tetragonal CdV<sub>2</sub>O<sub>4</sub> (No. 88), temperature: 300, mass of: Cd, mass: 24.3 by Boltzmann equation in r2SCAN+U, with Cd's mass set to 24.3 (remark: without scattering by spins) => κ<sub>lat</sub>,b(300 K) from r²SCAN+U BTE calculations with the mass of one atomic species changed 15.47 W/m-K, phonon thermal conductivity in the c direction at 300 K from the BTE with r2SCAN+U force constants and an artificial mass for one element 13.69 W/m-K
rhombohedral MgCo<sub>2</sub>MnO<sub>6</sub> (No. 146), temperature: 300, mass of: Co, mass: 27.0 by Boltzmann equation in r2SCAN+U, with Co's mass set to 27 (remark: without scattering by spins) => κ<sub>lat</sub>,b(300 K) from r²SCAN+U BTE calculations with the mass of one atomic species changed 31.99 W/m-K, phonon thermal conductivity in the c direction at 300 K from the BTE with r2SCAN+U force constants and an artificial mass for one element 38.16 W/m-K
orthorhombic VO (vanadium monoxide) (No. 59), temperature: 300, mass of: O, mass: 32.0 by Boltzmann equation in r2SCAN+U, with O's mass set to 32 (remark: without scattering by spins) => κ<sub>lat</sub>,b(300 K) from r²SCAN+U BTE calculations with the mass of one atomic species changed 62.87 W/m-K, phonon thermal conductivity in the c direction at 300 K from the BTE with r2SCAN+U force constants and an artificial mass for one element 57.31 W/m-K
orthorhombic Mg<sub>2</sub>VO<sub>3</sub> (No. 70), temperature: 300, grain: 20, mass of: V, mass: 24.3 by Boltzmann equation in r2SCAN+U, with V's mass set to 24.3 (remark: without scattering by spins) => κ<sub>lat</sub>,b(300 K) from r²SCAN+U BTE calculations with the mass of one atomic species changed 32.09 W/m-K, phonon thermal conductivity in the c direction at 300 K from the BTE with r2SCAN+U force constants and an artificial mass for one element 25.44 W/m-K, r2SCAN+U mean phonon thermal conductivity κ<sub>ph</sub> from the Boltzmann transport equation for 20 nm grains at 300 K with the mass of one atomic species altered 10.75 W/m-K